Simulation summary

With GGA-PBEsol, we obtain for Fr2BaCl4 (I4/mmm) an electron band mass of 0.41 m_0. With r²SCAN, we obtain for KLiGeF<sub>6</sub> (P312) an electron band mass of 0.70 m_0. Calculations on LuZnPO (R-3m) with AM05 yield an electron band mass of 0.33 m_0. Calculations on Pb<sub>2</sub>Zn<sub>3</sub>STe<sub>4</sub> (R3m) with HISS yield an electron band mass of 0.68 m_0.